Calculated properties

Calculations on Ca₂Ru₂As₂N (space group C2/m, monoclinic) with r2SCAN meta-GGA yield a worst-axis resistivity scaling figure of merit ρ_0 × λ of 70.1 ×10⁻¹⁶ Ω m².
With r2SCAN+U, we obtain for Cs2RbMn2F7 (space group I4/mmm) a valence-band separation E_v1 − E_v2 within the VBM spin channel of 0.00 eV.
Calculations on MgIrPtGa (space group F-43m) with r2SCAN meta-GGA yield an Ir 5d orbital occupancy per atom of 8.4, a centroid of the occupied Ir 5d PDOS (E_F = 0) of -3.11 eV, a Pt 5d orbital occupancy per atom of 9.1, a centroid of the occupied Pt 5d PDOS (E_F = 0) of -4.28 eV, a Ga 4s orbital occupancy per atom of 1.2 and a centroid of the occupied Ga 4s PDOS (E_F = 0) of -8.26 eV.
Calculations on Tl₃Hg₂USe₆ (space group C2/m, monoclinic) with r2SCAN+rVV10 yield a calculated energy band gap of 1.07 eV.